Calculated properties

compound	symmetry	functional	result
CdHgTe2	P3m1	PBE	lowest optical-branch frequency at the BZ center (negative for an imaginary mode) 20.61 1/cm
MgCd2ZnS4	No. 47	PBE	lowest optical-branch frequency at the BZ center (negative for an imaginary mode) -88.86 1/cm
CaPbTi2O6	No. 99	PBE	lowest optical-branch frequency at the BZ center (negative for an imaginary mode) 90.12 1/cm; direction-averaged optical dielectric constant 5.512; long-wavelength refractive index n∞ averaged over polarisation directions 2.348; birefringence (ne − no) -0.127
BiGaO3	No. 194	SevenNet-0 (machine-learned potential)	lowest optical-branch frequency at the BZ center (negative for an imaginary mode) 52.02 1/cm